First-principles data

Within r2SCAN+rVV10, CoCp2 adsorbed on bare Cu(111) (coverage 1.14 per nm², intact) is found to have a minimum nonbonded C(ads)···Cu(surf) distance of 2.83 Å, a largest Co-C bond length change, adsorbed minus free molecule of -0.056 Å and a largest change in C-C bond length on adsorption of 0.019 Å.